Computed values

| Crystal | Space group | Case | Theory | Result |
|---|---|---|---|---|
| cubic zinc selenide | - | Cl(Se)–N(Se) center, charge 0 | r2SCAN meta-GGA | Bader charge of Se (mean over 4 atoms 5.2 Å from the defect's centre) -0.82 e; Bader charge of Se (one atom 6.0 Å from the defect's centre) -0.81 e |
| C | Fd-3m | Se on C's site at the intrinsic stacking fault on (111), charge 0 | r2SCAN (VASP) | Bader charge of Se (on the site nearest the fault plane) 1.0 e; shortest Se-C distance (on the site nearest the fault plane) 1.799 Å; displacement of Se off its site (on the site nearest the fault plane) 0.32 Å; Bader charge of Se (far from the fault) 1.0 e; shortest Se-C distance (far from the fault) 1.820 Å; displacement of Se off its site (far from the fault) 0.22 Å |